[r2SCAN+D3(BJ)-ATM] BaCaHf2O6 (#121): heat of formation = -3.64 eV atom⁻¹
[BLYP] double perovskite Ba2MgWO6 (Fm-3m), neutral H interstitial, 30-atom cell (remark: doubtful): total spin moment ms of the cell = 0.215 μ_B, largest on-site spin moment = 0.108 μ_B
[WC] CdZnTe2 (#156), (11-20) facet, 11.3 Å slab: EA = 3.75 eV
[DFT-PBE] Sb4SeTe5 (#8), (010) facet, 6.3 Å slab: calculated band gap Eg = 0.52 eV
[PW91] LiC (#71), neutral V_Li, 32-atom host supercell: total spin moment ms of the cell = 0.984 μ_B, largest on-site spin moment = 0.050 μ_B
[PET-OMat-S (machine-learned potential)] cubic Li2S, Ni_Li, 1 out of 32: substitution energy = 2.70 eV
[DFT-PBE] NaFeO2 (#12), Zn_Na, 1 out of 8: substitution energy = 1.17 eV
[DFT-PBEsol] NbAsP (#12), Cl_P, 1 out of 12: unit-cell edge length a = 9.178 angstrom, cell length b = 3.343 angstrom, lattice constant c = 7.571 angstrom, average distance from the dopant site to its nearest neighbor = 2.534 angstrom, relative variation of the volume per atom = 0.900 %
[DFT-PBE] HfO2 (Pca21), (100) surface, 5.2 Å film (remark: doubtful: it includes the strain energy of another functional's geometry): surface formation energy = 1.16 J/m^2
[DFT (LDA)] Hf2NbN3 (#63), (001) facet, 8.9 Å slab: work function Φ = 2.62 eV
[DFT-PBE] HfZrSi2O8 (I-4m2), neutral Hf-on-Si antisite (site 2 of 2), 36-atom cell: average outward breathing displacement of the defect's nearest neighbours = 0.233 angstrom, maximum displacement of a host atom from its unrelaxed position = 0.253 angstrom
[MACE-MPA-0 (machine-learned potential)] Pd4Te7Se (#146): G_Hill = 22.33 GPa, E_Hill = 59.26 GPa, highest zone-center phonon frequency of the computed cell = 142.9 cm⁻¹, ΔH_mix relative to PdSe2 (Pa-3) and PdTe2 (Pa-3) = 1.953 meV atom⁻¹, Poisson's ratio (Voigt–Reuss–Hill average) = 0.327, isotropic aggregate VP = 3.315 km s⁻¹
[DFT-PBEsol] LiCl, (10-10)-oriented film, slab thickness of about 14 Å: EA = 1.82 eV
[revPBE] CuPt-ordered Ga2AsSb (R3m), (11-20) surface, 8.3 Å film (remark: doubtful: it includes the strain energy of another functional's geometry): surface formation energy = 0.36 J/m^2
[DFT-PBE] ZrTiN2 (#187), (11-20) facet, 6.2 Å slab: work function Φ = 3.52 eV
[PBE+D3(BJ)] B2S2Te (P-3m1), sheet, 2 layers: mean nearest-neighbour (NN) spacing = 2.043 angstrom, height difference Δz between the highest and lowest atoms = 16.05 angstrom, avg. interlayer spacing = 9.569 angstrom
[DFT-HSE06] Si2GeSn (#160), (11-20) facet, H-terminated 6.2 Å slab: ionisation energy = 5.09 eV
[DFT-PBEsol] Ti2NbN3 (#139), (001) facet, 19.2 Å slab: surface formation energy = 1.58 J/m^2
[WC] Sn2GeSeTe2 (#156): calculated smallest direct gap = 0.383 eV
[vdW-DF-cx] CaY2Te2Se2 (#10): mean atomic volume = 30.7 Å³ per atom
[DFT-PBE] YAlO3 (R-3c), (11-20) surface, 10.6 Å film: surface formation energy = 1.22 J/m^2
[DFT (LDA)] CsCd4As3 (P4/mmm), Rb substituting for Cs, 1 in 4: substitution energy = 0.23 eV
[r2SCAN+D3(BJ)] NbWSe4 (#187), P_Se (next to 3 W), 1 out of 16: electronic density of states near the Fermi level (within about 0.4 eV) = 0.475 states/eV per atom
[WC] zinc-blende GaBi (F-43m): mean atomic volume = 32.4 Å³ per atom
[r2SCAN+rVV10] YScInN3 (#107), neutral V_Sc, 30-atom host supercell (remark: doubtful: the moment doesn't fit the electron count, so bands are partly filled on this k-mesh): calculated largest gap near EF = 1.467 eV, calculated energy separation between the highest filled and lowest empty states = 0.000 eV
[rev-vdW-DF2] GeBi2Se2Te2 (R3m), sheet, 2 layers (remark: doubtful): work function Φ = 5.31 eV
[WC] CuInSSe (#156), (11-20) facet, 4.0 Å slab: EA = 4.05 eV
[DFT-r2SCAN] CsCo2As2 (#139), Ni_Co, 1 out of 10: electronic density of states near the Fermi level (within about 0.4 eV) = 0.592 states/eV per atom
[DFT-PBE] 2H-MoSe2, Bi_Mo, 1 out of 8 (remark: doubtful: it includes the strain energy of another functional's geometry): substitution energy = 5.06 eV
[HSE06@PBE] ZnO (F-43m), (110) surface, 9.8 Å film: calculated band gap Eg = 2.70 eV; vs experiment: bulk ZnO (zinc blende, F-43m): band gap = 3.27 eV
[DFT (LDA)] CdHgSe2 (P3m1), (11-20) surface, 8.7 Å film: ionisation energy = 5.81 eV
[MACE-MPA-0+D3(BJ) (machine-learned potential)] Ga6N5P (#8), neutral V_Ga (site 2 of 6), 24-atom supercell, referenced to the pure elements: formation energy = 4.75 eV